r2SCAN+rVV10 run on monoclinic AcP₄PaSr₂ (space group P2/m) finished: electron effective mass = 0.46 m_e
r²SCAN run on hexagonal As₇Nd₂Ni₁₂ (space group P-6) finished: formation energy = -0.55 eV/atom